## Pt at the Σ3 (112)[1-10] symmetric tilt grain boundary in fcc Rh, substituting for Rh 1.4 Å from the boundary plane, one solute atom per 0.71 nm²
r2SCAN results
remark: this method missed its lab check
E_seg relative to a substitutional site in bulk Rh (negative if bound): -0.01 eV